* Li2NbO3 (Immm, No. 71): r²SCAN width of the photon-energy range with hyperbolic dispersion 1.96 eV, mean interband ε″ (800–2500 nm) 0.07
* Ca3Pd7Ga2 (R-3m, No. 166): r²SCAN width of the photon-energy range with hyperbolic dispersion 0.00 eV, mean interband ε″ (800–2500 nm) 44
* MoRh6Pd (P4/mmm, No. 123): r²SCAN width of the photon-energy range with hyperbolic dispersion 0.00 eV, mean interband ε″ (800–2500 nm) 89
* Y2AgGa2 (C2/m, No. 12): r²SCAN width of the photon-energy range with hyperbolic dispersion 0.00 eV, mean interband ε″ (800–2500 nm) 37
* Mg3Rh2Cd3 (P-62m): r²SCAN width of the photon-energy range with hyperbolic dispersion 0.00 eV, mean interband ε″ (800–2500 nm) 34
* Hf5Co4 (C2/m, No. 12): r²SCAN width of the photon-energy range with hyperbolic dispersion 0.00 eV, mean interband ε″ (800–2500 nm) 45
* Zr2ZnAl (P4/mmm, No. 123): r²SCAN width of the photon-energy range with hyperbolic dispersion 0.00 eV, mean interband ε″ (800–2500 nm) 37
* La3CuAu2In3 (P-62m, No. 189): r²SCAN width of the photon-energy range with hyperbolic dispersion 0.00 eV, mean interband ε″ (800–2500 nm) 45
* Zn5In (P4/mmm): r²SCAN width of the photon-energy range with hyperbolic dispersion 0.00 eV, mean interband ε″ (800–2500 nm) 57
* SrAuZnGa2 (I-4m2, No. 119): r²SCAN width of the photon-energy range with hyperbolic dispersion 0.00 eV, mean interband ε″ (800–2500 nm) 25
* Sc4GeN3 (P6_3/mmc, No. 194): r²SCAN width of the photon-energy range with hyperbolic dispersion 0.00 eV, mean interband ε″ (800–2500 nm) 25
* NiIr (P4/mmm, No. 123): r²SCAN width of the photon-energy range with hyperbolic dispersion 0.00 eV, mean interband ε″ (800–2500 nm) 104
* Nb2Pd9Pt (P4/mmm, No. 123): r²SCAN width of the photon-energy range with hyperbolic dispersion 0.00 eV, mean interband ε″ (800–2500 nm) 52
* Mg3Pd2Zn3 (Cmcm, No. 63): r²SCAN width of the photon-energy range with hyperbolic dispersion 0.00 eV, mean interband ε″ (800–2500 nm) 47
* Ni3Be2Si2 (R3m, No. 160): r²SCAN width of the photon-energy range with hyperbolic dispersion 0.00 eV, mean interband ε″ (800–2500 nm) 24
* simple hexagonal Sn: r²SCAN width of the photon-energy range with hyperbolic dispersion 0.00 eV, mean interband ε″ (800–2500 nm) 22
* LaMg5Ni (Cmcm): r²SCAN width of the photon-energy range with hyperbolic dispersion 0.00 eV, mean interband ε″ (800–2500 nm) 56
* La2Pt4Si3Sb (P-4m2): r²SCAN width of the photon-energy range with hyperbolic dispersion 0.00 eV, mean interband ε″ (800–2500 nm) 27
* CaNi2AsP (I4mm, No. 107): r²SCAN width of the photon-energy range with hyperbolic dispersion 0.00 eV, mean interband ε″ (800–2500 nm) 22
* SrAu2InGa (P4/nmm): r²SCAN width of the photon-energy range with hyperbolic dispersion 0.00 eV, mean interband ε″ (800–2500 nm) 45
* Mg3Ag5In (P6_3/mcm, No. 193): r²SCAN width of the photon-energy range with hyperbolic dispersion 0.00 eV, mean interband ε″ (800–2500 nm) 47
* CaIn2Ga (P4/mmm, No. 123): r²SCAN width of the photon-energy range with hyperbolic dispersion 0.00 eV, mean interband ε″ (800–2500 nm) 48
* CaSn2Se4 (Cmcm, No. 63): r2SCAN+rVV10 width of the photon-energy range with hyperbolic dispersion 0.16 eV, mean interband ε″ (800–2500 nm) 8.8
* Ir2CuZn8 (Immm): r²SCAN width of the photon-energy range with hyperbolic dispersion 0.00 eV, mean interband ε″ (800–2500 nm) 40